Calculated properties

With r2SCAN+U, we obtain for NaInUCl6 [P-31c] a quadrupole coupling size (In) of 3.69 MHz, a highest NQR line (In) of 0.615 MHz, a field gradient Vzz (Cl) of 4.08 ×10²¹ V/m², a field gradient's asymmetry (Cl) of 0.67, a quadrupole coupling size (Cl) of 8.06 MHz and a highest NQR line (Cl) of 4.32 MHz.

With HSE06, we obtain for Na3Ba2USe6 [C2/m] a computed least direct gap of 2.13 eV.

Calculations on Y3Al5S12 [Ia-3d] with r2SCAN yield a distance to the next valence band of 0.00 eV.

With r2SCAN, we obtain for Au3Zn2Ga2 [C2/m] a states at the Fermi level per eV per atom of its element (Au 5d) of 0.085, a states at the Fermi level per eV per atom of its element (Zn 3d) of 0.006, a states at the Fermi level per eV per atom of its element (Ga 4s) of 0.13 and a states at the Fermi level per eV per atom of its element (Ga 4p) of 0.35.

Calculations on W3Mo5 [Pmm2] with r2SCAN yield a states at the Fermi level per eV per atom of its element (W 5d) of 0.37 and a states at the Fermi level per eV per atom of its element (Mo 4d) of 0.48.

With r2SCAN, we obtain for MgTi2In3 [P4/mmm] an absorption of a small sphere in water (400 to 700 nm) of 11 μm²/μm³ and an absorption of a small sphere in water (700 to 1350 nm) of 4.9 μm²/μm³.

Calculations on Rb3SrNp2O9 [P3m1] with r2SCAN+U yield a net moment of 0.07 μB/atom.

With r2SCAN, we obtain for CoNiZnAl [P4mm] an elastic constant (C11) of 227 GPa, an elastic constant (C12) of 135 GPa, an elastic constant (C13) of 125 GPa, an elastic constant (C33) of 208 GPa, an elastic constant (C44) of 137 GPa and an elastic constant (C66) of 138 GPa.

With r2SCAN, we obtain for Ba4Sc3UO12 [Im-3m] a net moment of 0.05 μB/atom.

Calculations on Ba7IrAu3 [Cm] with r2SCAN yield an energy of formation of -0.48 eV/atom.

Calculations on Mg5NbRh6 [Cmmm] with r2SCAN yield an electrons per atom (filled shells, Nb 4d) of 4.0, a band centre from the Fermi level (filled shells, Nb 4d) of -3.30 eV, an electrons per atom (filled shells, Rh 4d) of 8.7 and a band centre from the Fermi level (filled shells, Rh 4d) of -2.26 eV.

With r2SCAN+rVV10, we obtain for RbGaI2 [R-3m] an energy above hull of 130 meV/atom, a cohesive energy of 2.65 eV/atom, a density of 4.09 g/cm³ and a formation energy with spin-orbit coupling of -0.949 eV/atom.

With r2SCAN+rVV10, we obtain for YBiTe3 [R3m] an energy of formation of -0.95 eV/atom.

Calculations on Ba2GeBi2 [P2_1/c] with r2SCAN+rVV10 yield a mean Bader charge (Ba) of 1.27 e, a mean Bader charge (Ge) of -0.34 e and a mean Bader charge (Bi) of -1.10 e.

Calculations on Ta4W3Cr [P4/mmm] with r2SCAN yield a states at the Fermi level per eV per atom of its element (Ta 5d) of 0.46, a states at the Fermi level per eV per atom of its element (W 5d) of 0.66 and a states at the Fermi level per eV per atom of its element (Cr 3d) of 1.06.

With r2SCAN, we obtain for Mn3Si (trimanganese silicide) [I4/mmm] a colour CIELAB (L*) of 78, a colour CIELAB (a*) of 0.00, a colour CIELAB (b*) of 2 and a colour CIELAB (C*) of 2.

With r2SCAN, we obtain for Li6UTi2N6 [P-31m] a states at Fermi level with spin-orbit coupling of 0.20 per eV per atom.

With r2SCAN+rVV10, we obtain for K4GaBr7 [C2] an energy above hull of 79 meV/atom, a cohesive energy of 3.01 eV/atom and a density of 3.11 g/cm³.

Calculations on AgPSe4 [C2/c] with r2SCAN+rVV10 yield a hole mass (at 5° from the normal to the bc plane) of 0.43 m_e, a hole mass (along b) of 0.47 m_e and a hole mass (at 5° from c) of 1.8 m_e.

Calculations on Ga4BiSb2Te [I-42m] with r2SCAN+rVV10 yield a plasma frequency of 3.48 eV, a rms Fermi velocity of 6.40 ×10⁵ m/s, a resistivity times mean free path of 28.6 ×10⁻¹⁶ Ω m², a lowest plasma frequency of 3.08 eV, a highest plasma frequency of 3.67 eV and a resistivity times mean free path along best axis of 26.9 ×10⁻¹⁶ Ω m².

With r2SCAN+rVV10 shifted to the HSE06 gap, we obtain for Ca(SH)Cl [C2/m] a refractive index at 589 nm (perpendicular to the bc plane) of 1.76, a refractive index at 589 nm (along b) of 1.77 and a refractive index at 589 nm (along c) of 1.77.

With r2SCAN, we obtain for La2Ni2Zn [Immm] a colour CIELAB (L*) of 80, a colour CIELAB (a*) of 0.00, a colour CIELAB (b*) of -1 and a colour CIELAB (C*) of 1.

With r2SCAN, we obtain for La3Ag2Sn4 [C2/m] a states at Fermi level with spin-orbit coupling of 0.38 per eV per atom.

Calculations on Na5GeP3 [P2_1/c] with r2SCAN yield an energy above hull of 0.0 meV/atom, a cohesive energy of 2.64 eV/atom and a density of 2.42 g/cm³.